Calculated properties

With r2SCAN+rVV10, we obtain for HfF4 adsorbed on amorphous Al2O3 with 7.2 OH per nm² (coverage 0.90 per nm², intact) (remark: one small patch, and a learned potential made the glass; the surface is metastable, as it has a lower form; a bond of the surface opens) a surface distortion energy of 1.29 eV, an E_def(adsorbate) of 2.28 eV, an interaction energy of the deformed adsorbate and surface of -6.54 eV, a nonlocal dispersion component of E_ads of -0.37 eV, a ΔZPE_ads of 0.04 eV and an ω_max of the adsorbate (harmonic) of 643 1/cm.

Calculations on C2H6 on clean MgO(100) (molecular adsorption, coverage 0.71 nm⁻²) with r2SCAN+rVV10 yield a surface distortion energy of 0.00 eV, an E_def(adsorbate) of 0.00 eV, an interaction energy of the deformed adsorbate and surface of -0.25 eV and a nonlocal dispersion component of E_ads of -0.14 eV.